{"formula": "HCl-induced Ti–O bond scission in Ti(OH)3-OSi(OH)3 (a cluster representing titanium silicate) in water", "case": "3 further explicit waters, etchant at 1 mol/L, its parts already together, a path on which the metal first binds the new group", "xc": "LC-ωPBE-D3(BJ)/SMD//B3LYP-D4", "remark": "this method missed its lab check; the change with temperature is unreliable; the metal has fewer neighbors than in many solids, so may react far more easily than its film; the metal may hold too few waters; ωB97M-V's barriers on metals are below measured ones; forms with a further bridge, which can be much lower, were left out", "log10 of the Eyring rate constant per bond (s⁻¹) at 80 °C and 1 M preassociated etchant": 8.2}
{"formula": "aqueous oxidation of the Si-As bond of SiF3-AsH2 (a cluster model of arsenic-doped silicon) by peracetic acid", "case": "3 further explicit waters, etchant at 1 mol/L, multistep oxidation", "xc": "ωB97M-V/C-PCM//B3LYP-D4", "remark": "this method missed its lab check; the change with temperature is unreliable", "log10 of the reaction rate per bond in 1/s from the Eyring equation at 80 °C with 1 M etchant": 0.3}
{"formula": "Ti-O bond breaking by HF(aq) in TiO2 modeled as a Ti(OH)3-OTi(OH)3 cluster", "case": "1 further explicit water, etchant at 1 mol/L, a path on which the metal first binds the new group", "xc": "ωB97M-V/C-PCM//B3LYP-D4", "remark": "this method missed its lab check; the change with temperature is unreliable; the metal has fewer neighbors than in many solids, so may react far more easily than its film; the metal may hold too few waters; ωB97M-V's barriers on metals are below measured ones; forms with a further bridge, which can be much lower, were left out", "log10 of the reaction rate per bond in 1/s from the Eyring equation at 80 °C with 1 M etchant": 1.7}
{"formula": "aqueous-phase rupture of the Si–O linkage by HF in titanium silicate modeled as the cluster Si(OH)3-OTi(OH)3", "case": "3 further explicit waters, etchant at 1 mol/L, associative path", "xc": "PBE0-D3(BJ)/SMD//B3LYP-D4", "remark": "this method missed its lab check; the change with temperature is unreliable; the metal has fewer neighbors than in many solids, so may react far more easily than its film; the metal may hold too few waters; forms with a further bridge, which can be much lower, were left out", "log10 of the reaction rate per bond in 1/s from the Eyring equation at 80 °C with 1 M etchant": 4.7}
{"formula": "the aqueous oxidation of the Si-Si bond of Si(OH)2-Si on an edge of a ten-atom cage cut from silicon and capped with H, as on a (100) face (a cluster model of silicon) by H2O2 with NH3", "case": "3 further explicit waters, etchant at 1 mol/L, its parts already together, multistep oxidation", "xc": "r2SCAN-D4/SMD//B3LYP-D4", "remark": "this method missed its lab check; the change with temperature is unreliable", "log10 of the Eyring rate constant per bond (s⁻¹) at 80 °C and 1 M preassociated etchant": 5.6}
{"formula": "the aqueous cleavage of the Si-F bond of Si(OH)3-F by acid hydrolysis with H3O⁺", "case": "6 further explicit waters, etchant at 1 mol/L, associative path", "xc": "LC-ωPBE-D3(BJ)/SMD//B3LYP-D4", "remark": "this method missed its lab check; the change with temperature is unreliable; probably too high, as the hydronium must stay beside the bond", "log10 of the reaction rate per bond in 1/s from the Eyring equation at 80 °C with 1 M etchant": -0.3, "log10 of the reaction rate per bond in 1/s from the Eyring equation at 160 °C with 1 M etchant": 0.0}
{"formula": "hydrolysis of the Ga–As bond in the GaAs cluster model Ga(OH)2(H2O)-AsH2 by H2O in aqueous solution", "case": "3 further explicit waters, in pure water, hydrolysis", "xc": "PBE0-D3(BJ)/SMD//B3LYP-D4", "remark": "this method missed its lab check; the change with temperature is unreliable; the metal has fewer neighbors than in many solids, so may react far more easily than its film; the metal may hold too few waters; ωB97M-V's barriers on metals are below measured ones", "log10 of the per-bond transition state theory rate in s⁻¹ at 80 °C in pure H2O": 2.8, "log10 of the per-bond transition state theory rate in s⁻¹ at 160 °C in pure H2O": 2.9}
{"formula": "HF2⁻ attack on a Si(GeH3)(OH)2-GeH3 cluster representing SiGe with Si–Ge bond rupture in aqueous medium", "case": "6 further explicit waters, etchant at 1 mol/L, associative path", "xc": "LC-ωPBE-D3(BJ)/SMD//B3LYP-D4", "remark": "this method missed its lab check; the change with temperature is unreliable; ωB97M-V's barriers for Ge and SiGe are far above those from measured etch rates", "log10 of the reaction rate per bond in 1/s from the Eyring equation at 80 °C with 1 M etchant": 2.8}
{"formula": "the aqueous cleavage of the Si-O bond of Si(OH)2F-OH by HF with HCl", "case": "3 further explicit waters, etchant at 1 mol/L, its parts already together, associative path", "xc": "ωB97M-V/C-PCM//B3LYP-D4", "remark": "this method missed its lab check; the change with temperature is unreliable", "log10 of the Eyring rate constant per bond (s⁻¹) at 80 °C and 1 M preassociated etchant": 3.8}
{"formula": "HF2⁻ attack on a Si(OH)2F-OSiH3 cluster representing SiO2 with Si–O bond rupture in aqueous medium", "case": "1 further explicit water, etchant at 1 mol/L, associative path", "xc": "DLPNO-CCSD(T)/CBS//B3LYP-D4 plus ωB97M-V/SMD solvation", "remark": "this method missed its lab check; the change with temperature is unreliable; with so few waters the barrier may be far off", "log10 of the reaction rate per bond in 1/s from the Eyring equation at 80 °C with 1 M etchant": 6.4}
{"formula": "aqueous cleavage of the Si-O bond of Si(OSiH3)2(O⁻)-OSiH3 (a cluster model of SiO2 in an alkali) by HF", "case": "3 further explicit waters, etchant at 1 mol/L, associative path", "xc": "ωB97M-V/C-PCM//B3LYP-D4", "remark": "this method missed its lab check; the change with temperature is unreliable", "log10 of the reaction rate per bond in 1/s from the Eyring equation at 80 °C with 1 M etchant": 6.2}
{"formula": "the aqueous cleavage of the Si-Si bond of Si(OH)3-SiH(SiH3)2 (a cluster model of silicon) by HF2⁻", "case": "3 further explicit waters, etchant at 1 mol/L, associative path", "xc": "r2SCAN-D4/SMD//B3LYP-D4", "remark": "this method missed its lab check; the change with temperature is unreliable", "log10 of the reaction rate per bond in 1/s from the Eyring equation at 80 °C with 1 M etchant": 4.7}
{"formula": "the aqueous cleavage of the Ge-Ge bond of Ge(OH)3-GeH3 (a cluster model of germanium) by HF with H3O⁺", "case": "3 further explicit waters, etchant at 1 mol/L, its parts already together, associative path", "xc": "PBE0-D3(BJ)/SMD//B3LYP-D4", "remark": "this method missed its lab check; the change with temperature is unreliable; ωB97M-V's barriers for Ge and SiGe are far above those from measured etch rates", "log10 of the Eyring rate constant per bond (s⁻¹) at 80 °C and 1 M preassociated etchant": -14.6}
{"formula": "Ge–F bond cleavage in Ge(OH)3-F by HF2⁻ in aqueous solution", "case": "3 further explicit waters, etchant at 1 mol/L, associative path", "xc": "r2SCAN-D4/SMD//B3LYP-D4", "remark": "this method missed its lab check; the change with temperature is unreliable", "log10 of the reaction rate per bond in 1/s from the Eyring equation at 80 °C with 1 M etchant": 9.1}
{"formula": "aqueous-phase scission of the Si–Si bond in Si(OH)3-Si(OH)3 (a molecular model of silicon) by HF", "case": "3 further explicit waters, etchant at 1 mol/L, associative path", "xc": "LC-ωPBE-D3(BJ)/SMD//B3LYP-D4", "remark": "this method missed its lab check; the change with temperature is unreliable", "log10 of the reaction rate per bond in 1/s from the Eyring equation at 80 °C with 1 M etchant": -3.8}
{"formula": "aqueous-phase oxidation by peroxyacetic acid of the Si-Si bond in silicon modeled as a SiF3-Si(OH)3 cluster", "case": "3 further explicit waters, etchant at 1 mol/L, multistep oxidation", "xc": "r2SCAN-D4/SMD//B3LYP-D4", "remark": "this method missed its lab check; the change with temperature is unreliable", "log10 of the reaction rate per bond in 1/s from the Eyring equation at 80 °C with 1 M etchant": 9.1}
{"formula": "aqueous Si-Ge scission with F⁻ as the etching species (Si(GeH3)(OH)2-GeH3 cluster for SiGe)", "case": "6 further explicit waters, etchant at 1 mol/L, associative path", "xc": "r2SCAN-D4/SMD//B3LYP-D4", "remark": "this method missed its lab check; the change with temperature is unreliable; ωB97M-V's barriers for Ge and SiGe are far above those from measured etch rates", "log10 of the reaction rate per bond in 1/s from the Eyring equation at 80 °C with 1 M etchant": 7.3}
{"formula": "the aqueous oxidation of the Ge-Sn bond of GeH2(OH)-SnH3 (a cluster model of GeSn) by peracetic acid", "case": "3 further explicit waters, etchant at 1 mol/L, one-step oxidation", "xc": "ωB97M-V/SMD//B3LYP-D4", "remark": "this method missed its lab check; the change with temperature is unreliable", "log10 of the reaction rate per bond in 1/s from the Eyring equation at 80 °C with 1 M etchant": -5.2}
{"formula": "HF2⁻ attack on a Si(OH)2F-OSi(OH)3 cluster representing SiO2 with Si–O bond rupture in aqueous medium", "case": "4 further explicit waters, etchant at 1 mol/L, associative path", "xc": "LC-ωPBE-D3(BJ)/SMD//B3LYP-D4", "remark": "this method missed its lab check; the change with temperature is unreliable; the vibrations don't confirm a saddle", "log10 of the reaction rate per bond in 1/s from the Eyring equation at 80 °C with 1 M etchant": 5.3}
{"formula": "aqueous-phase scission of the tantalum–oxygen bond in TaO(OH)2-OTaO(OH)2 (a molecular model for Ta2O5) by H2O2 (whose oxygen–oxygen bond stays intact)", "case": "3 further explicit waters, etchant at 1 mol/L, a path on which the metal first binds the new group", "xc": "ωB97M-V/C-PCM//B3LYP-D4", "remark": "this method missed its lab check; the change with temperature is unreliable; the metal has fewer neighbors than in many solids, so may react far more easily than its film; the metal may hold too few waters; ωB97M-V's barriers on metals are below measured ones; forms with a further bridge, which can be much lower, were left out", "log10 of the reaction rate per bond in 1/s from the Eyring equation at 80 °C with 1 M etchant": -1.8}
{"formula": "aqueous cleavage of the Si-O bond of Si(OH)3-OH by water (helped by acetic acid)", "case": "3 further explicit waters, etchant at 1 mol/L, associative path", "xc": "LC-ωPBE-D3(BJ)/SMD//B3LYP-D4", "remark": "this method missed its lab check; the change with temperature is unreliable", "log10 of the reaction rate per bond in 1/s from the Eyring equation at 80 °C with 1 M etchant": 1.4}
{"formula": "the aqueous cleavage of the Ti-O bond of Ti(OSiH3)2(OH)-OSiH3 (a cluster model of a silicate of Ti) by water", "case": "3 further explicit waters, in pure water, hydrolysis", "xc": "r2SCAN-D4/SMD//B3LYP-D4", "remark": "this method missed its lab check; the change with temperature is unreliable; the metal has fewer neighbors than in many solids, so may react far more easily than its film; the metal may hold too few waters; ωB97M-V's barriers on metals are below measured ones; forms with a further bridge, which can be much lower, were left out", "log10 of the per-bond transition state theory rate in s⁻¹ at 80 °C in pure H2O": 4.5, "log10 of the per-bond transition state theory rate in s⁻¹ at 160 °C in pure H2O": 4.2}
{"formula": "the aqueous cleavage of the Ge-O bond of Ge(OH)3-OSiH3 (a cluster model of SiGe's oxide) by oxalic acid", "case": "3 further explicit waters, etchant at 1 mol/L, associative path", "xc": "r2SCAN-D4/SMD//B3LYP-D4", "remark": "this method missed its lab check; the change with temperature is unreliable", "log10 of the reaction rate per bond in 1/s from the Eyring equation at 80 °C with 1 M etchant": 5.4}
{"formula": "the aqueous cleavage of the Ge-O bond of Ge(OGeH3)2(OH)-OGeH3 (a cluster model of GeO2) by HCl", "case": "3 further explicit waters, etchant at 1 mol/L, its parts already together, associative path", "xc": "r2SCAN-D4/SMD//B3LYP-D4", "remark": "this method missed its lab check; the change with temperature is unreliable", "log10 of the Eyring rate constant per bond (s⁻¹) at 80 °C and 1 M preassociated etchant": 6.7}